DFT results

LaYO2(O2) (Cm) was studied in DD-r²SCANH with spin-orbit coupling, where its offset of the lowest direct gap above the band gap computed with DD-r²SCANH equals 0.03 eV.